Computed values

At the rev-vdW-DF2 level, SrBi₂O₄ (R3̄m) shows a hole mass (harmonic mean over directions) of 1.096 m_e. At the DFT-PBEsol level, Sr₃Ni (P6₃22) shows an elastic constant C44 of 12.03 GPa, a Poisson's ratio (Hill average) of 0.241, a longitudinal speed of sound in a polycrystal of 3.211 km/s, a transverse speed of sound in a polycrystal of 1.876 km/s and an elastic Debye temperature of 183.1 K. According to DFT-HSE06, calcium-site sodium in CaFeO₂Cl (C2/m) (1/6 substitution) (remark: not the ground state; doubtful) has a theoretical widest gap near the Fermi level of 1.428 eV. According to TM, Rb2KMnF6 (I4/m) (remark: doubtful: the run may have ended in a false, metastable or unconverged electronic or spin state) has a theoretical widest gap near the Fermi level of 1.828 eV and a theoretical gap between filled and empty levels of 0.000 eV. At the PBEsol+DMFT level, RuIr₄Co₃ (P4/mmm) shows a largest lasting moment of a d shell in the paramagnet of 0.593 μB, a largest instantaneous moment of a d shell of 1.611 μB and a mass enhancement of the quasiparticles of 1.613. At the HSEsol level, a neutral Ni-on-Ge antisite (next to 3 Ge, 2 Ni, 1 Pt and 3 Zr) in Zr2PtNiGe4 (Pm) (32-atom cell) shows a density of states within about 0.4 eV of the Fermi level of 0.330 states/eV per atom. According to DFT-r2SCAN, Li₂UTe₃ (C2/m) has a largest spin moment on one atom of 2.245 μB. At the r2SCAN+SOC level, a Ta₆V₇(101̄1) slab (R3̄m) (8.5-Å-thick slab) (remark: doubtful: it includes the strain energy of another functional's geometry) shows a surface energy of 2.91 J/m2.